[rev-vdW-DF2] CH2OH on Ru(0001) with 5.9 preadsorbed Cl atoms per nm², supercell area of 1.02 nm²: net Bader charge of the adsorbate = -0.17 e, change in work function due to adsorption = -0.02 eV, highest harmonic vibrational frequency of the adsorbate = 3173 cm⁻¹
[HSE06] zinc-blende InP in F-43m, Sc migration by the vacancy mechanism, path: the lowest for long-range travel, on In's site, paired with a vacancy of In, charge -3 (remark: a rival form or path lies close; the same calculation in r2SCAN missed its lab check): ΔP_min, lowest principal value of the transition-state elastic dipole tensor less the orientational average of the ground-state one (P > 0 for expansion) = -4.9 eV, ΔP2 (ΔP1 ≤ ΔP2 ≤ ΔP3), principal values of the saddle-point elastic dipole minus the orientation-averaged ground-state dipole, positive = expansive = 0.0 eV, max. principal value of the migration dipole tensor, transition state minus orientational average of the ground state (> 0 for expansion) = 3.7 eV